Calculated properties

Calculations on Ta2Mo4C5 (space group P1) with r2SCAN yield an average DOS within approximately ±0.4 eV of the Fermi level of 0.425 states/eV per atom and a ΔH_mix relative to Mo6C5 (C2/m) and Ta6C5 (C2/m) of -14.27 meV atom⁻¹. Calculations on a neutral Cm substitutional on Pt (Cm_{Pt}) in CmPt2 (space group Fd-3m) (calculated in a cell of 24 atoms) with r2SCAN yield an average DOS within approximately ±0.4 eV of the Fermi level of 0.521 states/eV per atom, a spin polarization near the Fermi level of 7.76 %, a M_tot per cell of 64.53 μB and a largest local magnetic moment (spin contribution) of 6.640 μB. With MGGAC, we obtain for PtNi2Cu3Al6 (space group P4mm) an average DOS within approximately ±0.4 eV of the Fermi level of 0.238 states/eV per atom. With r2SCAN+D3(BJ), we obtain for a N substitutional on O (N_{O}) (2-fold site) in PdHgRh2O6 (space group Cmmm) (1 of 18 replaced) an average DOS within approximately ±0.4 eV of the Fermi level of 0.483 states/eV per atom. With vdW-DF, we obtain for Ir2RhPt12 (space group I4/m) an average DOS within approximately ±0.4 eV of the Fermi level of 1.493 states/eV per atom. With r2SCAN+rVV10, we obtain for neutral antisite Ti on the Fe sublattice (Ti_{Fe}) in Ti2FeIr (space group Fm-3m) (calculated in a cell of 32 atoms) an average DOS within approximately ±0.4 eV of the Fermi level of 0.563 states/eV per atom, a spin polarization near the Fermi level of 25.40 %, a M_tot per cell of 8.009 μB and a largest local magnetic moment (spin contribution) of 1.919 μB. With r2SCAN, we obtain for MnSn2 (space group I4/mcm) an average DOS within approximately ±0.4 eV of the Fermi level of 0.505 states/eV per atom, a spin polarization near the Fermi level of -20.64 % and a largest local magnetic moment (spin contribution) of 2.898 μB. In experiments on MnSn2 (I4/mcm), the ordered moment is 2.36 μB (CuAl2 (C16) type, for Mn, 77 K, neutron diffraction). Calculations on neutral antisite In on the Al sublattice (In_{Al}) in ordered BaIn3.5Al0.5 (space group P-4m2) (calculated in a cell of 40 atoms) with PBEsol yield an average DOS within approximately ±0.4 eV of the Fermi level of 0.306 states/eV per atom.